{"compound": "WCu3", "space_group": "Pmmn", "system": "on the lattice of TiCu3", "method": "BEEF-vdW", "average DOS within approximately ±0.4 eV of the Fermi level [states/eV per atom]": 0.815}
{"compound": "MgNb₂O₆", "space_group": "No. 162", "method": "r2SCAN", "effective mass of electrons [m_0]": 2.04}
{"compound": "C7H6N4Se", "space_group": "P-1", "method": "r²SCAN+rVV10", "cell volume per atom [Å³/atom]": 10.7}
{"compound": "Ca₂Ag₈BiSb", "space_group": "No. 115", "system": "+4.5% shear strain between [100] and [001]", "method": "HISS", "average DOS within approximately ±0.4 eV of the Fermi level [states/eV per atom]": 0.305}
{"compound": "HgGa2S2Se2", "space_group": "P1", "method": "MVS", "calculated E_gap [eV]": 2.48}
{"compound": "Rh₃Pb₂S₂", "space_group": "No. 166", "method": "r2SCAN", "cell volume per atom [Å³/atom]": 19.0}
{"compound": "Ti2Ta5", "space_group": "I4/mmm", "method": "PET-OMAD-S (machine-learned potential)", "wavenumber of the lowest-lying optical phonon at the Brillouin zone centre (negative if imaginary) [cm-1]": 47.85}
{"compound": "RhPt2Cu4Ni", "space_group": "I4/mmm", "system": "-0.5% biaxial strain in the (001) plane", "method": "PET-OMat-S (machine-learned potential)", "cell volume per atom [Å³/atom]": 13.0}
{"compound": "YNiCu", "space_group": "No. 51", "method": "HSE06", "calculated E_gap [eV]": 0.00}
{"compound": "TiGeSe", "space_group": "No. 129", "method": "r2SCAN", "cell parameter a [Å]": 3.603, "c [Å]": 7.900, "mass density [g/cc]": 6.458, "mean nearest-neighbour (NN) spacing [Å]": 2.654, "shortest Ti–neighbor distance in the first coordination shell [Å]": 2.707, "longest Ti–neighbour distance in the first coordination sphere [Å]": 2.841}
{"compound": "RbLaAs", "space_group": "No. 44", "system": "on the lattice of KLaAs", "method": "r2SCAN", "calculated E_gap [eV]": 0.00}
{"compound": "RbMgCuTe₂", "space_group": "No. 119", "method": "r2SCAN", "remark": "doubtful", "harmonic mean of the directional hole effective masses [m_0]": 0.605}
{"compound": "Ti₃AuIn₂", "space_group": "No. 123", "system": "on the lattice of Sc3AuIn2", "method": "PBEsol+DMFT", "calculated E_gap [eV]": 0.00}
{"compound": "AgFeBr₂I₂", "space_group": "No. 5", "method": "r²SCAN+rVV10", "remark": "doubtful", "harmonic mean of the directional hole effective masses [m_0]": 1.575}
{"compound": "Mg₃Be₃Se₅Te", "space_group": "No. 156", "method": "PET-OMat-S+D3(BJ) (machine-learned potential)", "K_0 [GPa]": 57}
{"compound": "Cs₃AsS₄", "space_group": "No. 217", "method": "MN12-SX", "calculated E_gap [eV]": 2.99}
{"compound": "CsAuF6", "space_group": "R-3", "method": "RS-DDH", "calculated minimum direct band gap [eV]": 7.310}
{"compound": "IrCuHgGa", "space_group": "I-4m2", "method": "r2SCAN", "formation energy per atom [eV/atom]": 0.13}
{"compound": "Rb₂In₂As₂O", "space_group": "No. 12", "method": "revM11", "calculated E_gap [eV]": 5.57}
{"compound": "CoNi₃Cu₂", "space_group": "No. 156", "system": "+2.4% uniaxial strain along [11-20]", "method": "EAM (force field)", "cell volume per atom [Å³/atom]": 11.4}
{"compound": "CoCu₅", "space_group": "No. 123", "method": "PBEsol", "remark": "doubtful", "magnetocrystalline anisotropy K per atom (K > 0 for an easy axis) [meV per atom]": 0.049, "E_MCA/V (easy axis positive) [MJ/m³]": 0.704}
{"compound": "Pd₃InSn₂", "space_group": "No. 191", "system": "P6/mmm order with 60% unlike pairs", "method": "PBEsol", "cell volume per atom [Å³/atom]": 20.0}
{"compound": "Ga₂BPAs₂", "space_group": "No. 44", "system": "+3% biaxial strain in the (001) plane, other dimensions held", "method": "HSE06", "calculated minimum direct band gap [eV]": 1.391, "harmonic mean of the directional hole effective masses [m_0]": 0.189, "strain energy per atom [meV per atom]": 20.90, "mean in-plane stress σ_∥ (positive = tensile) [GPa]": 5.705}
{"compound": "Mg₃HgZnSe₅", "space_group": "No. 160", "method": "HSE06", "formation energy per atom [eV/atom]": -1.07}